Simulation summary

Crystal & System & Method & Remark & Result \\
\hline
bare (110) face of tungsten & tetrakis(dimethylamido)zirconium adsorbed on a full inhibitor layer of aniline (bound by aniline → C6H6N* + ½ H2; 2.0 per nm²), at a gas pressure of 10 Pa, in a 1.48 nm² simulation cell & transition-state theory on rev-vdW-DF2//r²SCAN+rVV10 & not checked against measurements; its electronic state is in doubt; with estimated vibrations & log10(θ) at adsorption-desorption equilibrium for the intact molecule, 250 °C, reactions ignored -7.7 \\
bare Ru(0001) & (ethylcyclopentadienyl)(pyrrolyl)ruthenium adsorbed on a full inhibitor layer of acetylacetone (enol) (bound by Hacac → C5H7O2* + ½ H2; 2.5 per nm²), less one molecule per cell,, 1.57 nm² cell, gas at 10 Pa & transition-state theory on optB88-vdW//r²SCAN+rVV10 & not checked against measurements; with estimated vibrations & log10(θ) at adsorption-desorption equilibrium for the intact molecule, 250 °C, reactions ignored -0.7 \\
TiN(111) slab with NH groups filling all the positions that would continue the N sublattice & tetrakis(dimethylamido)hafnium adsorbed, at a gas pressure of 10 Pa, in a 0.93 nm² simulation cell & transition-state theory on optB88-vdW//r²SCAN+rVV10 & not checked against measurements & log10(θ) at adsorption-desorption equilibrium for the intact molecule, 250 °C, reactions ignored -5.9 \\
amorphous SiO$_2$ with 4.1 OH/nm² & tetrakis(dimethylamido)hafnium adsorbed on a full inhibitor layer of pivalic acid (bound by tBuCOOH + OH* → C5H9O2* + H2O; 2.8 per nm²), at a gas pressure of 10 Pa, in a 1.45 nm² simulation cell & transition-state theory on r²SCAN+rVV10 & not checked against measurements; one patch of a glass that a learned potential made; the slab has a lower form; with estimated vibrations & log10(θ) at adsorption-desorption equilibrium for the intact molecule, 250 °C, reactions ignored -9.1 \\
amorphous HfO2 with 6.7 OH per nm² & bis(ethylcyclopentadienyl)ruthenium adsorbed on a full inhibitor layer of trimethoxy(propyl)silane (bound by Si(nPr)(OMe)3 + H* → SiC5H13O2* + CH4O; 2.5 per nm²), 1.19 nm² cell, gas at 10 Pa & transition-state theory on rev-vdW-DF2//r²SCAN+rVV10 & not checked against measurements; one patch of a glass that a learned potential made; with estimated vibrations & log10(θ) at adsorption-desorption equilibrium for the intact molecule, 250 °C, reactions ignored -9.1 \\
bare (110) face of molybdenum & HfCl4 adsorbed on a full inhibitor layer of butanal (bound by butanal → C4H7O* + ½ H2; 5.9 per nm²), at a gas pressure of 10 Pa, in a 1.54 nm² simulation cell & transition-state theory on rev-vdW-DF2//r²SCAN+rVV10 & not checked against measurements; with estimated vibrations & log10(θ) at adsorption-desorption equilibrium for the intact molecule, 250 °C, reactions ignored -9.4 \\
a-Si$_3$N$_4$ surface bearing 4.3 NH$_2$ groups and 4.3 NH groups per nm² & tricarbonyl(2,3-dimethylbutadiene)ruthenium adsorbed on a full inhibitor layer of butanal (bound by butanal → C4H8O*; 0.9 per nm²), at a gas pressure of 10 Pa, in a 1.16 nm² simulation cell & transition-state theory on ωB97M-V//r²SCAN+rVV10 & not checked against measurements; one patch of a glass that a learned potential made; the slab has a lower form; with estimated vibrations & log10(θ) at adsorption-desorption equilibrium for the intact molecule, 250 °C, reactions ignored -7.1 \\
wurtzite-type CoO(0001) surface with a bridging OH coverage of 5.7 nm⁻² (model of the native oxide of Co) & tetrakis(dimethylamido)hafnium adsorbed on a full inhibitor layer of acetic acid (bound by AcOH + OH* → C2H3O2* + H2O; 5.7 per nm²), less one molecule per cell,, at a gas pressure of 10 Pa, in a 1.40 nm² simulation cell & transition-state theory on HSE06-D3(BJ)//r²SCAN+rVV10 & not checked against measurements; with estimated vibrations & log10(θ) at adsorption-desorption equilibrium for the intact molecule, 250 °C, reactions ignored -8.0 \\
amorphous Ta$_2$O$_5$ with 4.7 OH/nm² & dicarbonyl(cyclopentadienyl)(ethyl)ruthenium adsorbed, at a gas pressure of 10 Pa, in a 1.27 nm² simulation cell & transition-state theory on HSE06-D3(BJ)//r²SCAN+rVV10 & not checked against measurements; one patch of a glass that a learned potential made; the slab has a lower form & log10(θ) at adsorption-desorption equilibrium for the intact molecule, 250 °C, reactions ignored -2.3 \\
bare (111) face of copper & tetrakis(tert-butoxo)hafnium adsorbed on a full inhibitor layer of aniline (bound by aniline → C6H6N* + ½ H2; 5.4 per nm²), less one molecule per cell,, at a gas pressure of 10 Pa, in a 1.48 nm² simulation cell & transition-state theory on optB88-vdW//r²SCAN+rVV10 & not checked against measurements; with estimated vibrations & log10(θ) at adsorption-desorption equilibrium for the intact molecule, 250 °C, reactions ignored -6.6 \\
H/Si$_{0.5}$Ge$_{0.5}$(100)-(2×1) (two H per dimer, one on each atom) & (dimethylamino)trimethylsilane adsorbed, at a gas pressure of 10 Pa, in a 1.22 nm² simulation cell & transition-state theory on rev-vdW-DF2//r²SCAN+rVV10 & not checked against measurements; one random arrangement of the alloy & log10(θ) at adsorption-desorption equilibrium for the intact molecule, 250 °C, reactions ignored -9.1 \\
(0001) facet of hexagonal La$_2$O$_3$ bearing 10.0 hydroxyl (OH) groups per square nanometer & (dimethylamino)trimethylsilane adsorbed, at a gas pressure of 10 Pa, in a 1.20 nm² simulation cell & transition-state theory on ωB97M-V//r²SCAN+rVV10 & not checked against measurements; the slab has a lower form; the surface has many forms, and lower ones may exist & log10(θ) at adsorption-desorption equilibrium for the intact molecule, 250 °C, reactions ignored -7.1 \\
Cu$_2$O(100) model of the Cu native oxide, with 5.6 bridging OH sites per nm² & MoCl5 adsorbed on a full inhibitor layer of butanethiol (bound by BuSH + OH* → C4H9S* + H2O; 5.6 per nm²), less one molecule per cell,, at a gas pressure of 10 Pa, in a 1.43 nm² simulation cell & transition-state theory on optB88-vdW//r²SCAN+rVV10 & not checked against measurements; with estimated vibrations & log10(θ) at adsorption-desorption equilibrium for the intact molecule, 400 °C, reactions ignored -5.4 \\
amorphous TiO$_2$ with 4.1 OH/nm² & tricarbonyl(trimethylenemethane)ruthenium adsorbed on a full inhibitor layer of bis(dimethylamino)dimethylsilane (bound by SiMe2(NMe2)2 + H* → SiC4H12N* + C2H7N; 2.0 per nm²), less one molecule per cell,, at a gas pressure of 10 Pa, in a 1.46 nm² simulation cell & transition-state theory on optB88-vdW//r²SCAN+rVV10 & not checked against measurements; one patch of a glass that a learned potential made; with estimated vibrations & log10(θ) at adsorption-desorption equilibrium for the intact molecule, 250 °C, reactions ignored -5.4 \\
a-WO$_3$ surface (4.1 OH nm⁻²) representing the native oxide of tungsten & butylphosphonic acid adsorbed, at a gas pressure of 10 Pa, in a 1.46 nm² simulation cell & transition-state theory on rev-vdW-DF2//r²SCAN+rVV10 & not checked against measurements; one patch of a glass that a learned potential made & log10(θ) at adsorption-desorption equilibrium for the intact molecule, 250 °C, reactions ignored -0.6 \\
bare C54-TiSi2(001) & MoCl5 adsorbed on a full inhibitor layer of butanal (bound by butanal → C4H7O* + H*; 3.8 per nm²), 1.57 nm² cell, gas at 10 Pa & transition-state theory on r²SCAN+rVV10 & not checked against measurements; the inhibitors move aside, over an unknown barrier; the slab has a lower form; with estimated vibrations & log10(θ) at adsorption-desorption equilibrium for the intact molecule, 400 °C, reactions ignored 0.0 \\
amorphous Al$_2$O$_3$ with 7.2 OH/nm² & Mo(CO)6 adsorbed on a full inhibitor layer of methanethiol (bound by MeSH + OH* → CH3S* + H2O; 4.5 per nm²), less one molecule per cell,, at a gas pressure of 10 Pa, in a 1.11 nm² simulation cell & transition-state theory on rev-vdW-DF2//r²SCAN+rVV10 & not checked against measurements; one patch of a glass that a learned potential made; the slab has a lower form; with estimated vibrations & log10(θ) at adsorption-desorption equilibrium for the intact molecule, 250 °C, reactions ignored -8.1 \\
disordered RuO2 layer on Ru(0001), with 3.8 OH per nm² (a model of ruthenium's native oxide) & H2 adsorbed, 1.57 nm² cell, gas at 10 Pa & transition-state theory on optB88-vdW//r²SCAN+rVV10 & not checked against measurements; its electronic state is in doubt; one patch of a glass that a learned potential made & log10(θ) at adsorption-desorption equilibrium for the intact molecule, 250 °C, reactions ignored -9.3 \\
Si(100)-(2×1), with one H on each dimer atom & ethanol adsorbed, 1.18 nm² cell, gas at 10 Pa & transition-state theory on rev-vdW-DF2//r²SCAN+rVV10 & not checked against measurements & log10(θ) at adsorption-desorption equilibrium for the intact molecule, 250 °C, reactions ignored -9.0 \\
Ge(100)-2×1:H, with a single H on every dimer atom & BCl3 adsorbed, at a gas pressure of 10 Pa, in a 1.28 nm² simulation cell & transition-state theory on ωB97M-V//r²SCAN+rVV10 & not checked against measurements & log10(θ) at adsorption-desorption equilibrium for the intact molecule, 250 °C, reactions ignored -10.6 \\
AlN(0001) with its topmost Al atoms 75% NH$_2$-capped and 25% NH$_3$-capped, following MoF$_6$ chemisorption via N-H* + MoF$_6$ → N-MoF$_5$* + HF & H2 adsorbed, at a gas pressure of 10 Pa, in a 1.00 nm² simulation cell & transition-state theory on ωB97M-V//r²SCAN+rVV10 & not checked against measurements; the polar slab has an unscreened field; the precursor's own reaction is doubtful; the reference surface relaxed to a lower form & log10(θ) at adsorption-desorption equilibrium for the intact molecule, 250 °C, reactions ignored -7.8 \\